First-principles data

missing O atom with N added, near the boundary of amorphous HfO₂ on amorphous In₂O₃, 2.0 Å into the a-HfO₂ from interface 1; HSE (remark: one site in one model; a lower state of another sort isn't counted; a lower structure may be missing; the passivant doesn't stay bonded at the defect; includes a wider rearrangement of the stack; not checked against measurements); passivation reaction energy referenced to N₂ molecules, with the Fermi level at mid-gap of amorphous In₂O₃ (negative = exothermic) 0.03 eV; defect passivation energy using NH₃ precursor, 3/2 H₂ released, mid-gap Fermi level of amorphous In₂O₃ (negative = energy released) 1.14 eV
V_O + N near the Al₂O₃/Al₀.₂₅Ga₀.₇₅N(0001) interface, a-Al₂O₃/Al₀.₂₅Ga₀.₇₅N(0001̄) N-face, interface 2, 1.1 Å into the a-Al₂O₃; HISS (remark: one site in one model; the defect moves or rebonds away from this site; not checked against measurements); passivation energy referenced to molecular N₂ (negative = exothermic, E_F at mid-gap of Al₀.₂₅Ga₀.₇₅N) -1.43 eV; NH₃-based passivation reaction energy with 3/2 H₂ by-product (negative if exothermic), Fermi energy at mid-gap of Al₀.₂₅Ga₀.₇₅N -0.20 eV
an O vacancy with added N near the interface of SiO2 on Si(001) (model 3), 0.4 Å into the amorphous SiO2 from interface 1; HISS (remark: one site in one model; the defect moves or rebonds away from this site; not checked against measurements); defect passivation energy with chemical potentials set by N₂ molecules (Fermi energy at Si midgap, negative if exothermic) -1.83 eV; energy of the passivation reaction consuming NH₃ and liberating 3/2 H₂, for a Fermi level in the middle of the Si gap (negative values exothermic) -0.61 eV
regular As-As bond + N, near the Al₂O₃/In₀.₅Ga₀.₅As(001) interface, As-terminated, at a depth of 1.2 Å in In₀.₅Ga₀.₅As, measured from interface 1 between its upper As-terminated (001) face and Al₂O₃; r²SCAN (remark: one site in one model; not checked against measurements); passivation energy referenced to molecular N₂ (negative = exothermic, E_F at mid-gap of In₀.₅Ga₀.₅As) 1.13 eV; NH₃-based passivation reaction energy with 3/2 H₂ by-product (negative if exothermic), Fermi energy at mid-gap of In₀.₅Ga₀.₅As 2.12 eV